Calculated properties

| Formula | System | Theory | Remark | Result |
|---|---|---|---|---|
| interstitial hydrogen near the interface of amorphous SiO2 on (010) β-Ga2O3 | on the a-SiO2 side, 3.4 Å from interface 1, bonds: 1 O at charge +1, 1 Si at charge -1 | TASK | one site in one model; its depth differs with its charge; the same calculation in HSE06 missed its lab check | (+1/-1) defect level above EV of β-Ga2O3 3.53 eV |
| S-decorated V_O near the interface between amorphous Al2O3 and the (-201) face of β-Ga2O3 | 1.1 angstroms inside the Al2O3 (amorphous) from interface 1 | r²SCAN | one site in one model; a metastable level in HSE06; the passivant doesn't stay bonded at the defect; includes a wider rearrangement of the stack; its depth differs with its charge; the same calculation in HSE06 missed its lab check | (+6/+5) defect level above EV of β-Ga2O3 1.52 eV |